Computed values

## C5 Ge2 Si4 Sn3 (space group Cm, #8), under an applied pressure of 1.5 GPa
GGA-PBE results
density of states within about 0.4 eV of the Fermi level: 0.197 states/eV per atom

## YAl2B3N6 (space group P-6m2)
r²SCAN results
density of states within about 0.4 eV of the Fermi level: 0.171 states/eV per atom

## Fe3TlTe3 (space group P63/m), +0.8% uniaxial strain along [0001]
GGA-PBE results
density of states within about 0.4 eV of the Fermi level: 0.647 states/eV per atom
spin polarisation near the Fermi level: 37.07 %
largest spin moment on one atom: 2.173 μB
energy relative to the unstrained cell: 0.226 meV/atom
uniaxial stress, positive in tension: 0.518 GPa

## Mo3 Te8 Zr1 (space group Pm, #6), under an applied pressure of 0.5 GPa
rVV10 results
density of states within about 0.4 eV of the Fermi level: 0.518 states/eV per atom

## Mo8Se3Te (space group P3m1)
DFT-LDA results
density of states within about 0.4 eV of the Fermi level: 0.741 states/eV per atom

## Ge5Si3C4 (space group Pm)
DFT-LDA results
density of states within about 0.4 eV of the Fermi level: 0.065 states/eV per atom

## N8 Nb7 Zr1 (space group Pmmm, #47)
GGA-PBE results
density of states within about 0.4 eV of the Fermi level: 0.459 states/eV per atom

## Y2CuGa8 (space group P4/mmm), -0.5% uniaxial strain along [100]
DFT-LDA results
density of states within about 0.4 eV of the Fermi level: 0.372 states/eV per atom